First-principles data

## Sr$_{2}$CaPbS$_{4}$ (P2/m), Ca$_{Sr}^{0}$ defect (site 1 of 2), 32-atom cell, from the pure elements
r²SCAN+rVV10 results
remark: doubtful: it includes the strain energy of another functional's geometry
formation energy: 0.07 eV

## Zr$_{6}$MnSn$_{2}$ (P$\bar{6}$2m), Zr$_{Sn}^{0}$ defect, 27-atom cell, from the pure elements
DFT-LDA results
remark: doubtful: it includes the strain energy of another functional's geometry
formation energy: 1.82 eV

## NbIrCu$_{4}$ (F$\bar{4}$3m), Cu$_{Ir}^{0}$ defect, 24-atom cell, from the pure elements
optB86b-vdW results
remark: doubtful: it includes the strain energy of another functional's geometry
formation energy: 1.46 eV

## Mg$_{2}$RuGa$_{3}$ (R$\bar{3}$m), Ga$_{Ru}^{0}$ defect, 24-atom cell, from the pure elements
SevenNet-0 (machine-learned potential) results
formation energy: 1.83 eV

## V$_{4}$AuAlC$_{2}$ (P$\bar{6}$m2), Va$_{C}^{0}$ defect, 32-atom cell, from the pure elements
DFT (PBEsol) results
formation energy: 2.89 eV

## LiO (P4$_{2}$/mnm), H$_{i}^{0}$ defect, 32-atom cell, Li-rich
r²SCAN+D3(BJ) results
remark: doubtful
formation energy: -0.57 eV

## Te$_{3}$Se$_{4}$ (C2/m), v$_{Te}^{0}$ defect (site 2 of 2), 35-atom cell, Te-rich
HSE06+D3(BJ) results
remark: doubtful: it includes the strain energy of another functional's geometry
formation energy: -0.04 eV

## IrNiSi (P4/nmm), v$_{Ir}^{0}$ defect, 24-atom cell, from the pure elements
MS-B86bl results
remark: doubtful: it includes the strain energy of another functional's geometry
formation energy: 0.56 eV

## BaNiRuGe$_{2}$ (I$\bar{4}$m2), Ge$_{Ni}^{0}$ defect, 25-atom cell, from the pure elements
r²SCAN+rVV10 results
formation energy: 1.75 eV

## MgHfPt$_{14}$ (P4/mmm), Hf$_{Pt}^{0}$ defect (site 1 of 5), 32-atom cell, from the pure elements
DFT (PBEsol) results
formation energy: -4.04 eV

## Sr$_{4}$Sn$_{2}$Bi$_{5}$ (P$\bar{1}$), v$_{Bi}^{0}$ defect (site 3 of 3), 33-atom cell, from the pure elements
r²SCAN+SOC results
remark: doubtful: it includes the strain energy of another functional's geometry
formation energy: 0.54 eV

## CaAlB$_{3}$O$_{7}$ (Cmme), v$_{Al}^{0}$ defect, 48-atom cell, from the pure elements
r2SCAN meta-GGA results
formation energy: 12.46 eV